When WTiO<sub>4</sub> (P2<sub>1</sub>/c, no. 14) is calculated with DFT-PBE, the DOS within ~0.4 eV of E<sub>F</sub> is 0.532 states/eV per atom.